When Cs4Hg2TeS3 [Pm] is calculated with DFT (PBEsol), the average S nearest-neighbor distance is 2.321 Å and the average Te nearest-neighbor distance is 2.582 Å.
When TaYSe3S3 [Pm] is calculated with r2SCAN+D3(BJ), the average S nearest-neighbor distance is 2.392 Å and the average Se nearest-neighbor distance is 2.343 Å.